Calculated properties

r²SCAN gives Pt₄Y₃Si₄ (space group Immm, #71) an unscreened Drude plasma energy of 3.84 eV, a minimum unscreened ħω_p over polarizations of 3.36 eV, an energy of the lowest-lying plasmon of 16.21 eV, a quasi-static Q_LSPR (−ε_1/ε_2) at 633 nm of 0.12, a solar absorptance at zero transmittance of 46 % and a T_lum (film thickness 10 nm) of 43 %.

r²SCAN gives ZnNb₅ (space group Cmmm, #65) an unscreened Drude plasma energy of 5.06 eV, a minimum unscreened ħω_p over polarizations of 4.28 eV, an energy of the lowest-lying plasmon of 19.63 eV, a quasi-static Q_LSPR (−ε_1/ε_2) at 633 nm of 0.33, a solar absorptance at zero transmittance of 34 % and a T_lum (film thickness 10 nm) of 17 %.

r²SCAN predicts that monoclinic Sn₅Cu₆ has an unscreened Drude plasma energy of 5.87 eV, a minimum unscreened ħω_p over polarizations of 5.60 eV, an energy of the lowest-lying plasmon of 14.40 eV, a quasi-static Q_LSPR (−ε_1/ε_2) at 633 nm of 0.99, a solar absorptance at zero transmittance of 22 % and a T_lum (film thickness 10 nm) of 17 %.

r²SCAN predicts that MgY₃N (space group R-3c, #167) has an unscreened Drude plasma energy of 1.02 eV, a minimum unscreened ħω_p over polarizations of 0.93 eV, an energy of the lowest-lying plasmon of 7.53 eV, a solar absorptance at zero transmittance of 54 %, a T_lum (film thickness 10 nm) of 31 % and a hyperbolic spectral bandwidth Δ(ħω) of 0.00 eV.

r²SCAN predicts that Pd₅Mn₂Mg (space group I4/mmm, #139) has an unscreened Drude plasma energy of 3.51 eV, a quasi-static Q_LSPR (−ε_1/ε_2) at 633 nm of 0.19, a solar absorptance at zero transmittance of 38 %, a T_lum (film thickness 10 nm) of 17 %, a hyperbolic spectral bandwidth Δ(ħω) of 0.00 eV and a mean interband ε″ (800–2500 nm) of 44.

r²SCAN gives AuRh₂Ge₄ (space group R-3m, #166) an unscreened Drude plasma energy of 5.85 eV, a minimum unscreened ħω_p over polarizations of 4.88 eV, an energy of the lowest-lying plasmon of 17.60 eV, a quasi-static Q_LSPR (−ε_1/ε_2) at 633 nm of 0.18, a solar absorptance at zero transmittance of 37 % and a T_lum (film thickness 10 nm) of 27 %.

r²SCAN gives CaIrAl6 (space group P4/mmm) an unscreened Drude plasma energy of 5.25 eV, a minimum unscreened ħω_p over polarizations of 4.43 eV, an energy of the lowest-lying plasmon of 15.37 eV, a quasi-static Q_LSPR (−ε_1/ε_2) at 633 nm of 0.02, a solar absorptance at zero transmittance of 37 % and a T_lum (film thickness 10 nm) of 29 %.

r²SCAN gives GaZn₂Hf (space group P4/mmm, #123) an unscreened Drude plasma energy of 5.39 eV, a minimum unscreened ħω_p over polarizations of 5.01 eV, an energy of the lowest-lying plasmon of 14.73 eV, a solar absorptance at zero transmittance of 46 %, a T_lum (film thickness 10 nm) of 20 % and a hyperbolic spectral bandwidth Δ(ħω) of 0.00 eV.

r²SCAN predicts that CaAuIn (space group Pnma) has an unscreened Drude plasma energy of 3.87 eV, a minimum unscreened ħω_p over polarizations of 3.19 eV, an energy of the lowest-lying plasmon of 11.64 eV, a solar absorptance at zero transmittance of 38 %, a T_lum (film thickness 10 nm) of 23 % and a hyperbolic spectral bandwidth Δ(ħω) of 0.00 eV.

r²SCAN predicts that Ca2Ag3Zn4Al (space group P-4m2) has an unscreened Drude plasma energy of 5.76 eV, a minimum unscreened ħω_p over polarizations of 4.19 eV, an energy of the lowest-lying plasmon of 10.73 eV, a quasi-static Q_LSPR (−ε_1/ε_2) at 633 nm of 2.1, a solar absorptance at zero transmittance of 20 % and a T_lum (film thickness 10 nm) of 39 %.

r²SCAN predicts that SrRh2Zn2B (space group P4/mmm) has an unscreened Drude plasma energy of 3.86 eV, a minimum unscreened ħω_p over polarizations of 3.80 eV, an energy of the lowest-lying plasmon of 13.87 eV, a quasi-static Q_LSPR (−ε_1/ε_2) at 633 nm of 0.10, a solar absorptance at zero transmittance of 51 % and a T_lum (film thickness 10 nm) of 37 %.

r²SCAN predicts that Ga₄RhSr (space group Cmcm, #63) has an unscreened Drude plasma energy of 4.65 eV, a minimum unscreened ħω_p over polarizations of 3.90 eV, an energy of the lowest-lying plasmon of 13.45 eV, a quasi-static Q_LSPR (−ε_1/ε_2) at 633 nm of 0.61, a solar absorptance at zero transmittance of 30 % and a T_lum (film thickness 10 nm) of 24 %.

r²SCAN gives LuSc2Pd4Si4 (space group Immm) an unscreened Drude plasma energy of 3.14 eV, a minimum unscreened ħω_p over polarizations of 2.41 eV, an energy of the lowest-lying plasmon of 17.10 eV, a solar absorptance at zero transmittance of 51 %, a T_lum (film thickness 10 nm) of 25 % and a hyperbolic spectral bandwidth Δ(ħω) of 0.00 eV.

r²SCAN gives Au₂PtCa₈ (space group C2/m, #12) an unscreened Drude plasma energy of 2.47 eV, a minimum unscreened ħω_p over polarizations of 2.19 eV, an energy of the lowest-lying plasmon of 3.83 eV, a width of the transparent window on the high-energy side of the plasmon of 0.00 eV, a quasi-static Q_LSPR (−ε_1/ε_2) at 633 nm of 0.99 and a solar absorptance at zero transmittance of 34 %.

r2SCAN+rVV10 predicts that kagome metal Bi₅Ti₃Cs has an unscreened Drude plasma energy of 3.93 eV, a minimum unscreened ħω_p over polarizations of 0.80 eV, an energy of the lowest-lying plasmon of 11.17 eV, a solar absorptance at zero transmittance of 53 %, a T_lum (film thickness 10 nm) of 38 % and a hyperbolic spectral bandwidth Δ(ħω) of 0.62 eV.

r²SCAN gives In₆PtPd₅ (space group Cmmm, #65) an unscreened Drude plasma energy of 7.17 eV, a minimum unscreened ħω_p over polarizations of 6.96 eV, an energy of the lowest-lying plasmon of 11.54 eV, a quasi-static Q_LSPR (−ε_1/ε_2) at 633 nm of 0.49, a solar absorptance at zero transmittance of 30 % and a T_lum (film thickness 10 nm) of 44 %.